crystal & symmetry & method & result \\
\hline
Ba₂PdAl & R3m, #160 & r2SCAN+rVV10 & Ba 5p orbital occupancy per atom 6.0; Ba 5p-band center vs. EF (occupied states) -14.25 eV; Pd 4d orbital occupancy per atom 9.5; Pd 4d-band center vs. EF (occupied states) -3.23 eV; Al 3p orbital occupancy per atom 2.6; Al 3p-band center vs. EF (occupied states) -1.87 eV \\
BaYIn & P4/nmm, #129 & r2SCAN & Ba 5p orbital occupancy per atom 6.0; Ba 5p-band center vs. EF (occupied states) -14.40 eV; Y 4d orbital occupancy per atom 1.9; Y 4d-band center vs. EF (occupied states) -1.42 eV; In 5s orbital occupancy per atom 1.4; In 5s-band center vs. EF (occupied states) -5.30 eV \\
MnNi12In3 & P4/mmm & r2SCAN & Mn 3d orbital occupancy per atom 5.7; Mn 3d-band center vs. EF (occupied states) -2.55 eV; Ni 3d orbital occupancy per atom 8.9; Ni 3d-band center vs. EF (occupied states) -1.84 eV; In 5s orbital occupancy per atom 1.3; In 5s-band center vs. EF (occupied states) -6.72 eV \\
TiSe5 & Cmcm & r2SCAN+rVV10 & Ti 3d orbital occupancy per atom 2.8; Ti 3d-band center vs. EF (occupied states) -3.00 eV; Se 4p orbital occupancy per atom 4.2; Se 4p-band center vs. EF (occupied states) -3.87 eV \\
ScGe & Cmcm, #63 & r2SCAN & Sc 3d orbital occupancy per atom 1.9; Sc 3d-band center vs. EF (occupied states) -1.85 eV; Ge 4s orbital occupancy per atom 1.4; Ge 4s-band center vs. EF (occupied states) -9.00 eV; Ge 4p orbital occupancy per atom 3.1; Ge 4p-band center vs. EF (occupied states) -3.06 eV \\
CaAs₂O₆ & P3̄1m, #162 & r2SCAN & As 4s orbital occupancy per atom 0.7; centroid of the occupied As 4s PDOS (E_VBM = 0) -9.07 eV; As 4p orbital occupancy per atom 1.2; centroid of the occupied As 4p PDOS (E_VBM = 0) -4.96 eV; O 2p orbital occupancy per atom 5.0; centroid of the occupied O 2p PDOS (E_VBM = 0) -2.18 eV \\
Ag₆Zn₃Al & P2₁/m, #11 & r2SCAN & Ag 4d orbital occupancy per atom 9.8; Ag 4d-band center vs. EF (occupied states) -5.36 eV; Zn 3d orbital occupancy per atom 10; Zn 3d-band center vs. EF (occupied states) -7.81 eV; Al 3p orbital occupancy per atom 2.8; Al 3p-band center vs. EF (occupied states) -3.75 eV \\
Ba3Sc2MoO9 & P-3m1 & r2SCAN & O 2p orbital occupancy per atom 5.1; centroid of the occupied O 2p PDOS (E_VBM = 0) -1.92 eV \\
C₄H₁₀Cl₂CuN₂O₄ & C2/c, #15 & r2SCAN+rVV10 & N 2p orbital occupancy per atom 3.6; centroid of the occupied N 2p PDOS (E_VBM = 0) -5.47 eV; H 1s orbital occupancy per atom 0.5; centroid of the occupied H 1s PDOS (E_VBM = 0) -6.44 eV; Cu 3d orbital occupancy per atom 9.3; centroid of the occupied Cu 3d PDOS (E_VBM = 0) -1.86 eV \\
Sc5RhZn4 & P4/mmm & r2SCAN & Sc 3d orbital occupancy per atom 2.1; Sc 3d-band center vs. EF (occupied states) -1.77 eV; Rh 4d orbital occupancy per atom 8.5; Rh 4d-band center vs. EF (occupied states) -2.88 eV; Zn 3d orbital occupancy per atom 9.9; Zn 3d-band center vs. EF (occupied states) -7.25 eV \\
AgBiCdF₆ & P6̄, #174 & r2SCAN & Ag 4d orbital occupancy per atom 9.9; centroid of the occupied Ag 4d PDOS (E_VBM = 0) -0.46 eV; Bi 6s orbital occupancy per atom 1.9; centroid of the occupied Bi 6s PDOS (E_VBM = 0) -7.92 eV; Bi 6p orbital occupancy per atom 1.0; centroid of the occupied Bi 6p PDOS (E_VBM = 0) -4.76 eV \\
K₂Pa(PO₄)₂ & P3̄, #147 & r2SCAN & K 3p orbital occupancy per atom 6.0; centroid of the occupied K 3p PDOS (E_VBM = 0) -14.75 eV; Pa 6d orbital occupancy per atom 1.3; centroid of the occupied Pa 6d PDOS (E_VBM = 0) -7.18 eV; Pa 5f orbital occupancy per atom 1.8; centroid of the occupied Pa 5f PDOS (E_VBM = 0) -2.14 eV \\
RbLa2Cl6 & C2/c & r2SCAN+rVV10 & Rb 4p orbital occupancy per atom 6.0; Rb 4p-band center vs. EF (occupied states) -13.28 eV; La 5d orbital occupancy per atom 1.5; La 5d-band center vs. EF (occupied states) -5.12 eV; La 4f orbital occupancy per atom 0.2; La 4f-band center vs. EF (occupied states) -3.86 eV \\
BaLaCdTaO₆ & Cm, #8 & r2SCAN & Cd 4d orbital occupancy per atom 9.9; centroid of the occupied Cd 4d PDOS (E_VBM = 0) -6.38 eV; Ta 5d orbital occupancy per atom 2.4; centroid of the occupied Ta 5d PDOS (E_VBM = 0) -3.37 eV; O 2p orbital occupancy per atom 5.0; centroid of the occupied O 2p PDOS (E_VBM = 0) -1.95 eV \\
Y₂Pt₅Ga & I4mm, #107 & r2SCAN & Ga 4p orbital occupancy per atom 2.2; Ga 4p-band center vs. EF (occupied states) -3.76 eV \\
Ba₄SbPCl₂ & P2/m, #10 & r2SCAN+rVV10 & Ba 5p orbital occupancy per atom 6.0; centroid of the occupied Ba 5p PDOS (E_VBM = 0) -13.26 eV; Sb 5s orbital occupancy per atom 1.8; centroid of the occupied Sb 5s PDOS (E_VBM = 0) -7.39 eV; Sb 5p orbital occupancy per atom 5.0; centroid of the occupied Sb 5p PDOS (E_VBM = 0) -0.58 eV \\
AgCdPuO₅ & C2/c, #15 & r2SCAN+U & Ag 4d orbital occupancy per atom 9.7; centroid of the occupied Ag 4d PDOS (E_VBM = 0) -2.03 eV; Cd 4d orbital occupancy per atom 9.9; centroid of the occupied Cd 4d PDOS (E_VBM = 0) -7.20 eV; Pu 6d orbital occupancy per atom 1.7; centroid of the occupied Pu 6d PDOS (E_VBM = 0) -4.28 eV \\
C₃H₈INO₂ & P2₁/c, #14 & r2SCAN+rVV10 & C 2p orbital occupancy per atom 2.5; centroid of the occupied C 2p PDOS (E_VBM = 0) -5.49 eV; H 1s orbital occupancy per atom 0.5; centroid of the occupied H 1s PDOS (E_VBM = 0) -6.18 eV; O 2p orbital occupancy per atom 4.5; centroid of the occupied O 2p PDOS (E_VBM = 0) -4.67 eV \\
TiFe₄Ni₁₅ & P4/mmm, #123 & r2SCAN & Ti 3d orbital occupancy per atom 3.0; Ti 3d-band center vs. EF (occupied states) -2.91 eV; Fe 3d orbital occupancy per atom 6.6; Fe 3d-band center vs. EF (occupied states) -3.86 eV; Ni 3d orbital occupancy per atom 8.8; Ni 3d-band center vs. EF (occupied states) -2.45 eV \\
CrMoSe₂S₂ & P6̄m2, #187 & r2SCAN+rVV10 & S 3p orbital occupancy per atom 4.3; centroid of the occupied S 3p PDOS (E_VBM = 0) -3.81 eV \\
C₅H₇N₃OS & P1̄, #2 & r2SCAN+rVV10 & N 2p orbital occupancy per atom 3.5; centroid of the occupied N 2p PDOS (E_VBM = 0) -3.59 eV; S 3p orbital occupancy per atom 3.9; centroid of the occupied S 3p PDOS (E_VBM = 0) -2.61 eV \\
CsUOBr₄ & C2/m, #12 & r2SCAN+rVV10 & Cs 5p orbital occupancy per atom 6.0; centroid of the occupied Cs 5p PDOS (E_VBM = 0) -7.19 eV; U 6d orbital occupancy per atom 1.8; centroid of the occupied U 6d PDOS (E_VBM = 0) -3.17 eV; U 5f orbital occupancy per atom 2.7; centroid of the occupied U 5f PDOS (E_VBM = 0) -1.32 eV \\
C₁₀H₁₄B₂Cl₄MnN₂O₄ & P1̄, #2 & r2SCAN+rVV10 & B 2p orbital occupancy per atom 1.2; centroid of the occupied B 2p PDOS (E_VBM = 0) -6.48 eV; C 2p orbital occupancy per atom 2.6; centroid of the occupied C 2p PDOS (E_VBM = 0) -5.97 eV; O 2p orbital occupancy per atom 4.9; centroid of the occupied O 2p PDOS (E_VBM = 0) -5.83 eV \\
Rh6IrCu & P4/mmm & r2SCAN & Rh 4d orbital occupancy per atom 8.2; Rh 4d-band center vs. EF (occupied states) -3.01 eV; Ir 5d orbital occupancy per atom 7.7; Ir 5d-band center vs. EF (occupied states) -3.85 eV; Cu 3d orbital occupancy per atom 9.7; Cu 3d-band center vs. EF (occupied states) -2.70 eV \\
SnSbTe₂ & P4/mmm, #123 & r2SCAN+rVV10 & Sn 5s orbital occupancy per atom 1.9; Sn 5s-band center vs. EF (occupied states) -6.81 eV; Sn 5p orbital occupancy per atom 2.0; Sb 5s orbital occupancy per atom 1.9; Sb 5s-band center vs. EF (occupied states) -9.18 eV; Sb 5p orbital occupancy per atom 3.0 \\
Ba4SnAs4 & P42/nmc & r2SCAN+rVV10 & Ba 5p orbital occupancy per atom 6.0; centroid of the occupied Ba 5p PDOS (E_VBM = 0) -13.20 eV; Sn 5s orbital occupancy per atom 1.3; centroid of the occupied Sn 5s PDOS (E_VBM = 0) -7.90 eV; Sn 5p orbital occupancy per atom 2.5; As 4s orbital occupancy per atom 1.7 \\
Zr3Ni12Ga & P4/mmm & r2SCAN & Ga 4p orbital occupancy per atom 2.6; Ga 4p-band center vs. EF (occupied states) -4.26 eV \\
orthorhombic CoSb₂ & - & r2SCAN & Co 3d orbital occupancy per atom 8.1; Co 3d-band center vs. EF (occupied states) -1.63 eV; Sb 5s orbital occupancy per atom 1.7; Sb 5s-band center vs. EF (occupied states) -9.35 eV; Sb 5p orbital occupancy per atom 3.3; Sb 5p-band center vs. EF (occupied states) -3.24 eV \\
monoclinic perovskite LaVO₃ & - & r2SCAN+U & La 5d orbital occupancy per atom 1.1; centroid of the occupied La 5d PDOS (E_VBM = 0) -4.72 eV; La 4f orbital occupancy per atom 0.2; centroid of the occupied La 4f PDOS (E_VBM = 0) -3.70 eV; V 3d orbital occupancy per atom 3.1; centroid of the occupied V 3d PDOS (E_VBM = 0) -2.63 eV \\
FeCo₇ & Fmmm, #69 & r2SCAN & Fe 3d orbital occupancy per atom 6.7; Fe 3d-band center vs. EF (occupied states) -3.02 eV; Co 3d orbital occupancy per atom 7.8; Co 3d-band center vs. EF (occupied states) -2.84 eV \\
Sr₂BiSnS₅ & Cmc2₁, #36 & r2SCAN+rVV10 & S 3p orbital occupancy per atom 4.9; S 3p-band center vs. EF (occupied states) -3.88 eV \\
Ti₅SnSb₂ & I4/mcm, #140 & r2SCAN & Sb 5s orbital occupancy per atom 1.5; Sb 5s-band center vs. EF (occupied states) -10.47 eV; Sb 5p orbital occupancy per atom 3.8; Sb 5p-band center vs. EF (occupied states) -3.87 eV \\